Calculated properties

Crystal	Case	Theory	Remark	Core-level C 1s binding-energy shift (relative to C bonded to 2 H, C and Si in gaseous APTES) [eV]
a-SiO$_2$ with OH coverage of 4.1 nm⁻²	C atom (in a molecule with no bond to the surface; bonded to 2 H, C and Si) of intact adsorbed (3-aminopropyl)triethoxysilane, θ = 0.69 nm⁻²	HSE06 ΔSCF on r2SCAN+rVV10 geometries	not checked against measurements; one small patch, and a learned potential made the glass; the surface is metastable, as it has a lower form	0.61